Formula, Functional, Remark, Result
protonolysis reaction Sc(NH2)Br2(g) + NH3(g) → Sc(NH2)2Br(g) + HBr(g), collision-limit rate theory on ωB97M-V//ωB97X-D3(BJ), "this method missed its lab check on rates; no saddle was found, and the real rate may be far lower; the pair may be trapped as a complex", "log10 of an upper bound on the rate constant in cm³ molecule⁻¹ s⁻¹ (100 °C, high-pressure limit) -24.1; log10 of an upper bound on the rate constant in cm³ molecule⁻¹ s⁻¹ (200 °C, high-pressure limit) -20.9; log10 of an upper bound on the rate constant in cm³ molecule⁻¹ s⁻¹ (300 °C, high-pressure limit) -18.7; log10 of an upper bound on the rate constant in cm³ molecule⁻¹ s⁻¹ (400 °C, high-pressure limit) -17.2"
bulk rock salt (Fm-3m) GaN, LDA on r2SCAN+rVV10 geometries, not checked against measurements, energy relative to the bulk wurtzite (P63mc) phase 872.5 meV per cation